CeZr2C2N (P4/nmm)
functional: r2SCAN meta-GGA
weighted surface energy γ̄ (Wulff shape): 0.87 J/m2
dominant facet family's share of the equilibrium crystal shape (ECS) area: 51 %
degree of flatness of the equilibrium particle shape: 2.17
elongation of the crystal's equilibrium form: 1
sphericity (Wulff construction): 0.76
5 nm particle formation energy: -1.057 eV atom⁻¹

V5Ni2Ru (Pmm2)
functional: r2SCAN meta-GGA
cell volume per atom: 12.6 Å³ per atom

Cd2Zn2(SH)S3Br (P21/m)
functional: the Wannier-Mott model (on r2SCAN's masses and permittivity)
remark: by the Wannier-Mott model
calculated exciton binding energy included in the optical gap: 0.11 eV

NaLi3MoO5 (P-1)
functional: r2SCAN+U
calculated density: 3.64 g/cm3
decomposition energy (negative if stable): 40 meV atom⁻¹

ordered Sn0.125Ge0.5Si0.375 (P-43m)
functional: the study of doping limits (r2SCAN+rVV10, against HSE06's band edges)
p-type dopability limit above the valence band edge: -1.55 eV
E_CBM − E_pin for n-type doping: -0.65 eV

AlTi4N3(10-10) surface (P63/mmc)
functional: GGA-PBEsol
electron work function: 3.56 eV

ordered Hf0.5Zr0.5Ru2Si (P4/mmm)
functional: HSE06 hybrid DFT
calculated min. direct gap: 0.89 eV
bandgap calculated with spin–orbit coupling (SOC): 0.84 eV

ordered Ta0.75Nb0.25As(001) surface (Pmm2)
functional: r2SCAN meta-GGA
surface energy per unit area: 2.14 J/m2

SrRu2O4 (P21/m), (201) surface
functional: r2SCAN meta-GGA
electron work function: 2.97 eV

YZrPd2 (Amm2)
functional: r2SCAN meta-GGA
calculated density: 7.97 g/cm3
decomposition energy (negative if stable): 40 meV atom⁻¹
E_coh: 5.26 eV atom⁻¹
total DOS at the Fermi energy: 0.65 per eV per atom

K2CoCr4O14·2H2O (P-1)
functional: r2SCAN+U
cell volume per atom: 13.4 Å³ per atom

BeAu2O3(OH)F (P21/m), (001) surface
functional: r2SCAN+rVV10
ionisation energy I at the semilocal level: 8.58 eV
semilocal EA: 6.86 eV

Fe23B6 (Cmmm)
functional: r2SCAN meta-GGA
shear modulus G: 106 GPa
Young's modulus of elasticity: 269 GPa

ThZr2O6 (P-1)
functional: r2SCAN meta-GGA
incompressibility: 180 GPa

NaSn2Sb2 (R-3m)
functional: r2SCAN, with faces that a learned potential relaxed and DFT didn't
energy of formation of a 5 nm nanocrystal based on surface slabs optimised with an ML potential instead of DFT: -0.073 eV atom⁻¹

Cu4ZnSi2S7(041) surface (Cc)
functional: r2SCAN meta-GGA
surface energy per unit area: 0.46 J/m2

Cs2MgCl4(001) surface (I4/mmm)
functional: r2SCAN+rVV10
surface energy per unit area: 0.15 J/m2

Cs4K3Ge13(01-11) surface (P3m1)
functional: r2SCAN meta-GGA
surface energy per unit area: 0.11 J/m2

ReTe3(001) surface (I4mm)
functional: r2SCAN+rVV10
remark: perhaps lowered by a distortion
surface energy per unit area: 0.18 J/m2

CsAgPH (Pnma)
functional: HSE06 hybrid DFT
calculated band gap E_g: 2.63 eV

Cu6P2Se5S3 (Pm)
functional: r2SCAN meta-GGA
Young's modulus of elasticity: 90 GPa

TiWRe2 (Fm-3m), (331) surface
functional: GGA-PBEsol
electron work function: 4.46 eV

chalcopyrite In0.5Al0.5As (I-42d)
functional: G0W0 with spin-orbit coupling
calculated band gap E_g: 1.65 eV

Sc2Si3S (Cmcm)
functional: r2SCAN meta-GGA
calculated density: 3.32 g/cm3
E_coh: 5.05 eV atom⁻¹
total DOS at the Fermi energy: 0.393 per eV per atom